Simulation summary

Q: What does r²SCAN give for Mn3Si (Fm-3m)?
A: The maximum magnetic moment on an individual atom is 3.09 Bohr magnetons, the net magnetization is 0.26 T, the absolute spin polarisation at the Fermi level is 100 % and the energy gain of the FM state over the most stable alternative spin configuration is -123 meV per magnetic atom.
When it is measured, the ordered moment is 0.19 μB (D0_3, for Mn, 4.2 K, B/D sites).

Task: estimate the HSE06 with spin-orbit coupling where it matters, at 300 K result for In2GeS4 (C2/m).
Answer: m*_DOS,h (HSE06) 1.30 m_e and electron density-of-states effective mass (HSE06) 0.58 m_e

Q: What does r²SCAN+rVV10 give for Sn4As3 (I-43d)?
A: The transport spin polarisation Pt (negative for minority spin) is 0.00 %, the rms group velocity of electrons at the Fermi energy is 4.59 10⁵ m/s, the minimum plasma frequency over all directions is 3.85 eV, the resistivity × mean free path (ρλ) is 17.6 10⁻¹⁶ Ω m², the ρλ along the best axis is 17.6 10⁻¹⁶ Ω m² and the product of bulk resistivity and mean free path along the least favourable axis is 17.6 10⁻¹⁶ Ω m².

Q: What does r²SCAN give for GaRuHf (P-62m)?
A: The ρ_calc is 12.02 g cm⁻³, the E_compound − E_competing phases is -26 meV atom⁻¹, the cohesive energy per atom is 5.86 eV/atom and the DOS at EF is 0.27 per eV per atom.

Task: estimate the r²SCAN result for the (10-11) facet of Au2Pd3Ba (P6/mmm).
Answer: electron work function 4.2 eV

Task: estimate the anisotropic Eliashberg theory in r²SCAN result for V3C2 (R-3m) (spin-orbit: if heavy).
Answer: Tc (anisotropic Eliashberg, r2SCAN, any SOC correction included) 0.1 K

Task: estimate the r²SCAN result for Nb4SrK3O12 (Im-3m).
Answer: magnetization M 0.0 μ_B/atom

Q: What does Boltzmann equation in r²SCAN give for CdCu2SiSe4 (Pmn21)?
A: The relative coherence contribution to the lattice thermal conductivity at 300 K (BTE, r2SCAN) is 4.00 %, the lattice thermal conductivity anisotropy ratio κ_max/κ_min at 300 K (BTE, r2SCAN) is 1.44, the minimum over directions of the lattice thermal conductivity κl at 300 K from r2SCAN Boltzmann transport is 2.25 W m-1 K-1, the average phonon linewidth-to-frequency ratio at 300 K from the Boltzmann transport equation with r2SCAN is 3.40 % and the Tr(κL)/3 (r2SCAN, T = 300 K) is 2.88 W m-1 K-1.

Q: What does r²SCAN with independent particles and HSE06's gap, at long wavelengths give for Sr2GeO4 (P21/c)?
A: The static birefringence Δn (IPA) is 0.024 and the static refractive index in the independent-particle approximation is 1.76.

Q: What does r²SCAN0 give for AlY3O6 (Cmc21)?
A: The magnetization M is 0.0 μ_B/atom.

Task: estimate the r²SCAN result for GaCu2BS4 (I-4).
Answer: κL along the highest-κ direction at 300 K (r2SCAN, BTE) 7.14 W m-1 K-1 and increase in κL from natural abundance to isotopically pure at 300 K in r2SCAN 1.15 %

Task: estimate the an optimally tuned hybrid (PBE-based) result for CdCu2SiSeS3 (Cm).
Answer: tuned SR EXX fraction 26.7 % and quadratic spread of the Wannier function used to tune the functional 0.73 Å²

Q: What does r²SCAN give for PdCo7 (P-6m2)?
A: The magnetization M is 1.6 μ_B/atom.

Task: estimate the r²SCAN result for Ti3Si (P42/n).
Answer: V/N 16 Å^3/atom

Q: What does r²SCAN, from the optical spectrum give for ErCu2Ga2 (P4/nmm)?
A: The Drude plasma frequency is 6.26 eV.

Q: What does r²SCAN give for Al2GaNa4Si3O12Br (Cc)?
A: The rigidity modulus is 28 GPa and the Young's modulus is 74 GPa.

Task: estimate the r²SCAN result for Ir3Ge5 (P21/c).
Answer: ρ_calc 11.84 g cm⁻³, E_compound − E_competing phases 10 meV atom⁻¹ and cohesive energy per atom 5.39 eV/atom

Task: estimate the r²SCAN result for Nb5Sr3O15 (C2/m).
Answer: magnetization M 0.0 μ_B/atom

Task: estimate the r²SCAN result for the (11-20) facet of WC-type VN.
Answer: electron work function 4.2 eV
In experiments on VN (Fm-3m), the work function is 2.75 eV (thermionic emission).

Task: estimate the linear response in r²SCAN result for PdSr3Na2 (Cmmm).
Answer: λe-ph 0.16

Q: What does r²SCAN give for BaRh5As3 (Cmcm)?
A: The rigidity modulus is 58 GPa and the Young's modulus is 155 GPa.

Q: What does r²SCAN give for the (111) facet of Rh7Cr3 (C2/m)?
A: The surface formation energy is 2.5 J/m2.

Q: What does r²SCAN give for Sc2Mo (C2/m)?
A: The incompressibility is 79 GPa.

Q: What does r²SCAN give for In2ZnSeS3 (P1)?
A: The ρ_calc is 4.46 g cm⁻³, the E_compound − E_competing phases is 12 meV atom⁻¹ and the cohesive energy per atom is 3.32 eV/atom.

Q: What does HSE06 give for ZrCa2O4 (Pbam)?
A: The calculated minimum direct band gap is 5.47 eV and the calculated band gap in the presence of spin-orbit coupling is 5.47 eV.

Q: What does HSE06 give for LaCoPO (P4/nmm) (remark: without scattering by electrons or spins, k-mesh untested; metallic, and in good metals electrons carry most of the heat; the lattice part leaves out scattering by electrons, so may be too high)?
A: The PBEsol Wiedemann-Franz electronic thermal conductivity κel at 300 K is 26.00 W m-1 K-1, the phonon thermal conductivity along a at 300 K from the BTE with HSE06 force constants is 22.82 W m-1 K-1, the κ_lat along the b axis at 300 K from the phonon Boltzmann equation in HSE06 is 22.82 W m-1 K-1, the HSE06 lattice thermal conductivity κ_lat in the c direction at 300 K from the phonon Boltzmann equation is 5.60 W m-1 K-1, the average isotopically pure lattice thermal conductivity at 300 K (BTE, HSE06) is 17.09 W m-1 K-1 and the lattice thermal conductivity (LTC) along the highest-LTC direction, HSE06-BTE, 300 K is 22.82 W m-1 K-1.

Task: estimate the r²SCAN result for Ba3Lu2O7 (I4/mmm) (remark: the magnetic order is undecided).
Answer: maximum magnetic moment on an individual atom 0.30 Bohr magnetons, net magnetization 0.12 T, absolute spin polarisation at the Fermi level 90 % and energy gain of the FM state over the most stable alternative spin configuration 3 meV per magnetic atom

Task: estimate the r²SCAN result for ZrSc (P-6m2).
Answer: ⟨ε2^inter⟩ (λ = 800–2500 nm) 35.2, mean absorption cross section per unit volume of a small sphere in water at wavelengths from 700 to 1350 nm 5.1 μm² per μm³ and mean absorption cross section per unit volume of a small sphere in water at wavelengths from 400 to 700 nm 14.1 μm² per μm³

Task: estimate the Boltzmann equation in PET-MAD, on a structure that the potential relaxed and DFT didn't result for ZnMg2N2 (I4/mmm) (temperature: 300).
Answer: off-diagonal share of the lattice thermal conductivity at 300 K in an MLIP-based BTE calculation 0.43 %, relative contribution of four-phonon processes to the scattering of heat-carrying modes at 300 K, from the Boltzmann transport equation with a machine-learned potential 6.1 %, Λ50 at 300 K (phonon BTE, MLIP) 69.7 nm, lattice thermal conductivity κa at 300 K (Boltzmann transport, ML potential) 37.90 W m-1 K-1, MLIP-based phonon thermal conductivity in the b direction at 300 K from Boltzmann transport theory 37.90 W m-1 K-1 and c-axis lattice thermal conductivity at 300 K from the Boltzmann transport equation with a machine-learned potential 46.06 W m-1 K-1

Q: What does r²SCAN, for the best-conducting or the mean polarisation give for CuIrLa2 (P21/m) (remark: above a zero of ε1 at 1.81 eV that is too damped to count)?
A: The energy of the first plasmon for the polarisation of highest conductivity or averaged over polarisations is 12.01 eV.

Task: estimate the r²SCAN+D4 result for AlCuGeS4 (I-4).
Answer: calculated energy gap 2.0 eV

Task: estimate the r²SCAN+rVV10 result for Nb2HgTe4 (P3m1).
Answer: E_form -0.4 eV/atom